First-principles data

- gaseous CoCl2(NHMe2), name: dichloro(dimethylamine)cobalt: ωB97M-V//ωB97X-D3(BJ) Co 3d share of the extra electron's orbital in the fragmented anion 68 %, Co 4s share of the extra electron's orbital in the fragmented anion 29 %, root-mean-square radius of the extra electron's orbital in the fragmented anion 1.2 Å